## MoCl₅ on an otherwise clean Mo(110) surface, coverage 0.89 per nm², intact
vdW-DF2 results
remark: the same calculation in r2SCAN+rVV10 missed its lab check; at best metastable, as a reacted form is lower in r2SCAN+rVV10
electronic adsorption energy ΔE_ads, exothermic negative: -4.82 eV

## zero-bias (short-circuit) wurtzite AlN(0001) capacitor with two SrO-terminated SrMoO₃(001) contacts, 8 cation planes thick, cubic perovskite SrMoO3 strained to fit the film, single domain
LDA on r2SCAN+rVV10 geometries results
remark: the same calculation in HSE06 missed its lab check; an electrode reconstructed; an interface reacted; sensitive to spin
E_C − E_F at the interface that the polarisation points away from: 3.65 eV
electron barrier height for polarization directed toward the interface: 0.36 eV
depth of the valence-band maximum below the electrode Fermi level (P away from the interface): 0.55 eV
hole Schottky barrier height with polarization pointing toward the interface: 3.84 eV

## wurtzite AlN containing 50 at.% yttrium relative to total cations, stress-free, one quasi-random Al24Y24N48 cell, uniform polarization reversal through the layered hexagonal structure
DFT (LDA) results
remark: not checked against measurements
transition-state energy for polarization switching, relative to the initial polar state: 113.6 meV per formula unit
energy offset of the reversed-polarization state from the starting state, without dopant migration: 9.4 meV per formula unit

## NH₃ on an otherwise clean Rh(111) surface, coverage 1.01 per nm², intact
r2SCAN+rVV10 results
distortion energy of the surface on adsorption: 0.06 eV
ΔE_def of the adsorbate: 0.01 eV
interaction energy between the distorted adsorbate and distorted surface: -1.33 eV
non-local dispersion part of the adsorption energy: -0.19 eV
ΔZPE of adsorption: 0.11 eV
maximum harmonic frequency of the adsorbate: 3540 cm-1

## CH₃CCH on Ru(101̄1)
rev-vdW-DF2 results
remark: this method missed its lab check
adsorbate binding energy (negative = attractive): -3.31 eV
ΔE_form (ref. CH₄(g) and H₂(g)): 1.52 eV

## gaseous [BH2(OtBu)]2
PBE0-D3(BJ) results
d(B-H), centre to ligand: 1.205 angstrom
d(B-O), centre to ligand: 1.535 angstrom
q_IAO of the central B: 0.06 e
net atomic charge of the central boron atom by Bader partitioning: 2.06 e
r(M···M) between the two central atoms: 2.203 angstrom

## ML NbOCl₂ (structure type: NbOI₂), at +4% strain along the metal-oxygen chain axis with the other axis held, relaxed from a polar start
DFT (LDA) results
remark: not checked against measurements
2D stress along the metal-oxygen chain axis (positive if tensile): 3.77 N/m
2D stress along the halogen-bridged axis (positive if tensile): 0.28 N/m

## gas-phase electron-impact dissociative ionization IrBr(CO)₃ + e⁻ → Br⁺ + Ir(CO)₃ + 2e⁻
B2GP-PLYP-D3(BJ)//ωB97X-D3(BJ) results
remark: not checked against measurements
0 K thermochemical threshold energy: 15.21 eV